DFT results

crystal	space group	functional	formation energy [eV/atom]
Ca4GdO(BO3)3	Cm	r²SCAN	-3.2